Calculated properties

Compound & System & Theory & Remark & Transition level below conduction band (+1/0) [eV] & Transition level above valence band (+1/0) [eV] \\
\hline
N_O in low-density a-InGaZnO₄ (5.24 g/cm³) & on a host O site, original nearest neighbours Ga (1.81 Å), Ga (1.86 Å) and Zn (2.00 Å) & DFT (r2SCAN) & a learned potential made the glass; not checked against measurements, and a related check on crystals missed; a single hole may be bound too weakly; one site in one model; includes a lasting rearrangement of the glass & 1.40 & 0.06 \\